Computed values

Task: estimate the r²SCAN result for WTi$_5$C$_5$ [C2/m, no. 12].
Answer: average net Bader charge per Ti atom 1.53 e, average net Bader charge per W atom 1.78 e and average net Bader charge per C atom -1.89 e